Q: What does DFT (r2SCAN) give for tetragonal HfPt9Sn2 (P4/mmm)?
A: The a is 4.015 Å and the c-axis lattice parameter is 12.09 Å.

Q: What does DD-r2SCANH give for the point defect Re_Hf in tetragonal HfSiO4 (hafnium silicate) (I41/amd) (1/8 substitution)?
A: The calculated occupied-unoccupied gap is 3.722 eV, the net spin magnetic moment per cell is 1 Bohr magnetons and the largest single-site spin moment (m_max) is 0.626 Bohr magnetons.